DFT results

## TiRuP (P-62m)
RPBE + Boltzmann transport results
remark: the same calculation in r2SCAN missed its lab check; the phonons aren't converged; the lattice has imaginary phonons at 295 K in one or more functionals; the mean free path is too short for Boltzmann transport to be reliable
ρa(295 K), phonon-limited: 795 μΩ·cm
phonon-limited electrical resistivity along c at 295 K: 199 μΩ·cm
ρph,avg at 295 K (average over directions): 398 μΩ·cm